According to PBE+D3(BJ), a thin (111)-oriented layer of sodium sulfide Na2S (about 11 Å thick, with Li for the outermost Na) has a valence band maximum below the vacuum level of 5.15 eV.
At the PBE+D3(BJ) level, the ordered Ge0.5Si0.5O2(100) surface (space group Cmmm) (12.1 Å film) shows a valence band maximum below the vacuum level of 8.02 eV.
According to r2SCAN, the (010) surface plane of lutetium yttrium nitride Lu2YN3 (space group Immm) (7.2 Å film) has a valence band maximum below the vacuum level of 3.22 eV.
At the r2SCAN level, the (11-20) surface plane of lithium tin nitride Li2SnN2 (space group P-3m1) (9.8 Å film) shows a valence band maximum below the vacuum level of 4.50 eV.
According to r2SCAN, the (010) surface plane of barium lanthanum tantalum oxide Ba2LaTaO6 (space group C2/m) (9.1 Å film) has a valence band maximum below the vacuum level of 5.25 eV.
At the r2SCAN level, the (111) surface plane of diamond (C) (12.3 Å film, hydrogen-capped) shows a valence band maximum below the vacuum level of 3.53 eV.
According to HSE06, the ordered In0.8Al0.2P0.6As0.4(11-20) surface (space group R3m) (4.2 Å film) has a valence band maximum below the vacuum level of 5.82 eV.
At the PBEsol level, the fluorite CdF2(110) surface (5.8 Å film) shows a valence band maximum below the vacuum level of 7.20 eV. As measured, CdF2 (Fm-3m) has an ionisation energy of 11.7 eV (photoemission threshold, Ar-sputtered and annealed surface, UPS).
According to r2SCAN+rVV10, the monoclinic KO3Cl(010) surface (11.2 Å film) has a valence band maximum below the vacuum level of 7.02 eV.
According to LDA, a 2D form of AuHO2 (space group Pmn21) (3 layers) (remark: doubtful) has a valence band maximum below the vacuum level of 6.89 eV.
At the PBEsol level, the (11-20) surface plane of indium gallium aluminum nitride InGaAlN3 (space group P3m1) (9.8 Å film) shows a valence band maximum below the vacuum level of 5.38 eV.
According to r2SCAN+D3(BJ), a sheet of VOCl (space group Pmmn) (2 layers) has a valence band maximum below the vacuum level of 5.73 eV.